Calculated properties

When C2Mo3N2Nb (P3m1, #156) (+1.2% biaxial strain in the (0001) plane) is calculated with r2SCAN meta-GGA, the cell volume per atom is 11 Å³/atom.
When KSScTe (R3m, #160) is calculated with DFT (PBE), the electron effective mass is 0.72 m₀.
When MAX-phase CCr2Ge is calculated with DFT (PBEsol), the density of states N(E) averaged over approximately EF ± 0.2 eV is 0.943 states/eV per atom.
When Al7GaN8 (P3m1, #156) is calculated with PBE0@PBE, the theoretical minimum direct band gap is 5.352 eV.
When Ge2HfO8Zr (I-4, #82) (-0.5% uniaxial strain along [110]) is calculated with DFT (PBE), the strain energy per atom is 0.244 meV/atom and the σ_uniaxial (tensile > 0) is -1.305 GPa.
We ran PET-MAD-S 1.6 (machine-learned potential) on BGaO2S (Ima2, #46) (+2.4% shear strain between [010] and [001]) and found that its strain energy per atom is 0.645 meV/atom and its shear stress τ is 0.614 GPa.
We ran r2SCAN+D3(BJ) on Al2Ti (I4/mmm, #139) and found that its theoretical bandgap energy is 0.0 eV.
When FeNbO6Sn2 (Pmm2, #25) is calculated with rev-vdW-DF2, the lattice parameter a is 3.827 Å, the unit cell dimension b is 7.796 Å, the unit cell dimension c is 4.620 Å, the mass per unit volume is 5.808 g/cc, the average nearest-neighbor distance ⟨dNN⟩ is 1.964 Å and the min. Sn–1NN distance is 2.211 Å.